Simulation summary

Crystal; Symmetry; Case; Functional; Calculated band gap [eV]; measured
H4 Li1 N1 S4 W1; I-4, No. 82; -; r2SCAN+rVV10; 2.1; -
Ag1 Au2 In3; P-4m2, No. 115; -; r²SCAN; 0.0; -
NiAs-type IrSn; P6_3/mmc, No. 194; under 3 GPa pressure; GAM; 0.0; -
Sb2 V1; I4/mcm, No. 140; (110)-plane biaxial strain: -3%, cell clamped out of plane; r²SCAN; 0.0; -
Ag2 S4 Si1 Zn1; Pc, No. 7; -3% strain along the [001] axis, no transverse cell relaxation; HSE06; 3.0; unstrained Ag2 S4 Si1 Zn1 (Pc): optical gap 3.28 eV
Br2 Cl4 K2 Mo1; I4/mmm, No. 139; -; HISS; 2.2; -
HfTiMnNi; P4mm; -; HSE03; 0.0; -
cubic perovskite BaMoO3; Pm-3m, No. 221; +1% strain along the [001] axis, no transverse cell relaxation; HSE12s; 0.0; -